DFT results

crystal  case  functional  remark  zero-point vibrational energy correction to the coadsorption energy of both reactants before reaction [eV]
3/4-ML Cl-covered GaN(0001) (ML = one Cl per top Ga)  etch step *GaCl + *N + HF(g) + H2O(g) → *GaCl-F + *N-H + H2O(g), where F is shared with Ga and Ga (HF splitting its H-F bond over GaCl and N, with H2O as the proton's relay), N site with initial N–Ga bond lengths of 1.93, 1.94, 1.95 and 1.98 Å, cell area 1.05 nm²  r2SCAN+rVV10  other bonds change too; the polar slab has an unscreened field  0.17
amorphous SiO2 with 4.1 OH per nm²  etch step (*O)2SiF2 + HF(g) + NH3(g) → (*O)SiF3 + *OH + NH3(g) (HF breaking the Si-O back bond, with NH3 as the proton's relay; once the site has reacted with 1 HF), at a site where one Si atom starts bonded to F at 1.57, F at 1.57, O at 1.61, O at 1.61 Å, 1.45 nm² cell  r2SCAN+rVV10  a proton is already shared or passed in the adsorbed state; one patch of a glass that a learned potential made; one site of one small amorphous model; the surface is metastable, as it has a lower form  0.19